Simulation summary

* tetragonal PdVZr2N in P4/mmm: r2SCAN meta-GGA mean Bader effective charge QB of Zr 1.61 e, mean Bader effective charge QB of V 0.81 e, mean Bader effective charge QB of Pd -2.01 e, mean Bader effective charge QB of N -2.01 e
* monoclinic Co3ScGe2 in C2/m: r2SCAN meta-GGA mean Bader effective charge QB of Sc 1.62 e, mean Bader effective charge QB of Co -0.21 e, mean Bader effective charge QB of Ge -0.50 e
* C6H5CuOS in P212121: r2SCAN+rVV10 mean Bader effective charge QB of Cu 0.48 e, mean Bader effective charge QB of H 0.18 e, mean Bader effective charge QB of C 0.05 e, mean Bader effective charge QB of O -1.25 e, mean Bader effective charge QB of S -0.42 e
* rhombohedral AlGeSe in R-3m: r2SCAN+rVV10 mean Bader effective charge QB of Al 2.06 e, mean Bader effective charge QB of Ge -0.57 e, mean Bader effective charge QB of Se -1.49 e
* monoclinic InLaGeS4 in P2_1: r2SCAN+rVV10 mean Bader effective charge QB of La 1.95 e, mean Bader effective charge QB of In 0.74 e, mean Bader effective charge QB of Ge 1.36 e, mean Bader effective charge QB of S -1.01 e
* monoclinic Pa2LiK3Se6 in C2/m: r2SCAN+rVV10 mean Bader effective charge QB of K 0.80 e, mean Bader effective charge QB of Li 0.92 e, mean Bader effective charge QB of Pa 2.12 e, mean Bader effective charge QB of Se -1.26 e
* orthorhombic Pb2Cs2ICl5 in Amm2: r2SCAN+rVV10 mean Bader effective charge QB of Cs 0.88 e, mean Bader effective charge QB of Pb 1.28 e, mean Bader effective charge QB of I -0.63 e, mean Bader effective charge QB of Cl -0.74 e
* Mg3Pt12Sn in P4/mmm: r2SCAN meta-GGA mean Bader effective charge QB of Mg 1.66 e, mean Bader effective charge QB of Pt -0.52 e, mean Bader effective charge QB of Sn 1.24 e
* tetragonal PdIrTi4 in P4/mmm: r2SCAN meta-GGA mean Bader effective charge QB of Ti 0.81 e, mean Bader effective charge QB of Ir -1.81 e, mean Bader effective charge QB of Pd -1.44 e
* orthorhombic ZrHfSb in Pnma: r2SCAN meta-GGA mean Bader effective charge QB of Hf 0.67 e, mean Bader effective charge QB of Zr 1.11 e, mean Bader effective charge QB of Sb -1.78 e
* BaAg2IrBr8 in P-1: r2SCAN+rVV10 mean Bader effective charge QB of Ag 0.53 e, mean Bader effective charge QB of Ba 1.57 e, mean Bader effective charge QB of Ir 0.74 e, mean Bader effective charge QB of Br -0.42 e
* tetragonal CdHgTe2 in I-42d: r2SCAN+rVV10 mean Bader effective charge QB of Hg 0.18 e, mean Bader effective charge QB of Cd 0.59 e, mean Bader effective charge QB of Te -0.39 e
* orthorhombic Ga4Pt2CaBa in Amm2: r2SCAN meta-GGA mean Bader effective charge QB of Ba 1.21 e, mean Bader effective charge QB of Ca 1.43 e, mean Bader effective charge QB of Pt -1.50 e, mean Bader effective charge QB of Ga 0.09 e
* Li3Sr2NbN4 in Pnnm: r2SCAN meta-GGA mean Bader effective charge QB of Li 0.86 e, mean Bader effective charge QB of Sr 1.44 e, mean Bader effective charge QB of Nb 2.15 e, mean Bader effective charge QB of N -1.90 e
* mayenite electride (Al7Ca6O16): r2SCAN meta-GGA mean Bader effective charge QB of Ca 1.59 e, mean Bader effective charge QB of Al 2.56 e, mean Bader effective charge QB of O -1.71 e
* hexagonal Ir2AcBa3O9 in P6_3/mmc: r2SCAN meta-GGA mean Bader effective charge QB of Ba 1.61 e, mean Bader effective charge QB of Ac 2.22 e, mean Bader effective charge QB of Ir 1.81 e, mean Bader effective charge QB of O -1.19 e
* triclinic C16H16CuN4O8 in P-1: r2SCAN+rVV10 mean Bader effective charge QB of N -1.32 e, mean Bader effective charge QB of H 0.34 e, mean Bader effective charge QB of Cu 1.26 e, mean Bader effective charge QB of C 0.54 e, mean Bader effective charge QB of O -1.25 e
* cubic GaZnTiSc in F-43m: r2SCAN meta-GGA mean Bader effective charge QB of Sc 1.40 e, mean Bader effective charge QB of Ti 0.98 e, mean Bader effective charge QB of Zn -0.98 e, mean Bader effective charge QB of Ga -1.40 e
* Li8ThSe6 in R-3: r2SCAN meta-GGA mean Bader effective charge QB of Li 0.89 e, mean Bader effective charge QB of Th 2.25 e, mean Bader effective charge QB of Se -1.56 e
* SnBi in I-4m2: r2SCAN+rVV10 mean Bader effective charge QB of Sn 0.10 e, mean Bader effective charge QB of Bi -0.10 e
* tetragonal PdYbF4 in I4/mcm: r2SCAN meta-GGA mean Bader effective charge QB of Yb 2.24 e, mean Bader effective charge QB of Pd 0.88 e, mean Bader effective charge QB of F -0.78 e
* monoclinic BaS2 in C2/c: r2SCAN+rVV10 mean Bader effective charge QB of Ba 1.49 e, mean Bader effective charge QB of S -0.75 e
* monoclinic NdLaNa2Se4 in P2/m: r2SCAN+rVV10 mean Bader effective charge QB of Na 0.86 e, mean Bader effective charge QB of La 1.84 e, mean Bader effective charge QB of Nd 1.88 e, mean Bader effective charge QB of Se -1.36 e
* monoclinic HgPb3Br6 in P2_1/m: r2SCAN+rVV10 mean Bader effective charge QB of Pb 1.20 e, mean Bader effective charge QB of Hg 0.03 e, mean Bader effective charge QB of Br -0.61 e